Zn3Ni5Fe16O32 in P1 by r2SCAN+U => formation energy -1.63 eV per atom
La2GaAl3 in Pmm2 by DFT-r2SCAN => atomic volume 25.2 Å3/atom
Na5Cu3HAs4O16 in P-1 by r2SCAN+U => nearest-neighbour bond length d(H–O) 1.20 angstrom, nearest-neighbour bond length d(As–O) 1.66 angstrom, nearest-neighbour bond length d(Cu–O) 1.94 angstrom, nearest-neighbour bond length d(Na–O) 2.31 angstrom
Ba2PdCuBi2 in P-6m2 by r2SCAN+rVV10 => compression modulus 49 GPa
Fe7Ni in Im-3m by DFT-r2SCAN => interband part of Im ε(ω) at a photon energy of 3 eV 15, interband part of Im ε(ω) at a photon energy of 5 eV 6.0
Rb2CrO4 in Pnma by r2SCAN + spin-orbit coupling => SOC-induced valence-band spin splitting 0.00 meV, valence-band linear Rashba/Dresselhaus spin-splitting coefficient 0.00 eV Å, spin splitting of the conduction band 0.00 meV, conduction band spin splitting parameter αc 0.00 eV Å
C8H8ClIO in P2_1/c by r2SCAN+rVV10 => I NQCC (absolute value) 1704 MHz, highest I NQR frequency 511 MHz, chlorine electric field gradient (Vzz) 34.3 ×10²¹ V/m², electric field gradient asymmetry η at the chlorine nucleus 0.12, Cl NQCC (absolute value) 67.7 MHz, highest Cl NQR frequency 33.9 MHz
Mg5In2Sn in Immm by DFT-r2SCAN => average Bader volume of Mg 9.4 Å^3, average Bader volume of In 42.5 Å^3, average Bader volume of Sn 48.4 Å^3
PdTi2Se6 in C2/m by DFT-HSE06 => theoretical bandgap 0.00 eV
YNi4Zn8 in I4/mmm by DFT-r2SCAN => formation energy -0.31 eV per atom
FeSb2O3Br2 in P-1 by r2SCAN+U+rVV10 => m* of holes at 27° from the normal to (100) 6.5 mₑ, mh* (17° from c) 9.1 mₑ
LaAu4Cd2 in I4/mmm by DFT-r2SCAN => L* (CIELAB colour) 82, color coordinate a* -2, colour coordinate b* 5, chroma (C*ab) 5
LBO (LiB3O5) by DFT-r2SCAN => energy separation between the two highest valence bands 0.00 eV
WFe2Pt in P4/mmm by DFT-r2SCAN => interband part of Im ε(ω) at a photon energy of 0.5 eV 94, interband part of Im ε(ω) at a photon energy of 0.75 eV 76, interband part of Im ε(ω) at a photon energy of 1 eV 60, interband part of Im ε(ω) at a photon energy of 1.25 eV 50, interband part of Im ε(ω) at a photon energy of 1.5 eV 37, interband part of Im ε(ω) at a photon energy of 2 eV 27
La6Ni2Ge in Immm by DFT-r2SCAN => average Bader charge of La 0.80 e, average Bader charge of Ni -1.44 e, average Bader charge of Ge -1.91 e
HfTaCo2Ir2Zn2 in P-4m2 by DFT-r2SCAN => compression modulus 206 GPa